DFT results

crystal, space group, case, functional, calculated band gap E_g [eV], experiment
orthorhombic As1 Cs1 Li4 P1 Rb1, Pmm2, -, HSE, 1.3, -
trigonal Cd1 Mg2 Te6 Zn3, P3m1, under biaxial strain of +0.8% in the (0001) plane, evGW0@r2SCAN, 2.4, -
HfNbC2, R-3m, "+3% biaxial strain in the (11-20) plane, other dimensions held", HSE, 0.0, -
hexagonal Au4 Sn1 Y1, P6/mmm, -, DFT-LDA, 0.0, -
tetragonal Cu1 Na1 O1, I4/mmm, -, HSEsol, 2.7, -
tetragonal Fe1 Ti4, I4/m, under biaxial strain of +1.6% in the (001) plane, GGA-PBEsol, 0.0, -
hexagonal C2 Si1 Zr1, P6_3mc, under biaxial strain of -0.75% in the (0001) plane, M11, 5.8, -
tetragonal Nb2 V1 W3, P4/mmm, -, r²SCAN, 0.0, -
monoclinic H1 Hf1 I1 Se1, Cm, -, HSE06+D3, 2.5, -
Mo2N, Pnnm, -, r²SCAN, 0.0, "Mo2N (phase not stated): band gap = 0 eV (a metal, no gap)"
tetragonal Ge2 In4 S1 Te1, I-4, -, HSE, 0.4, -
trigonal Hg3 Se1 Te2, P3m1, at the lattice parameters of Cd3SeTe2, HSE, 0.0, -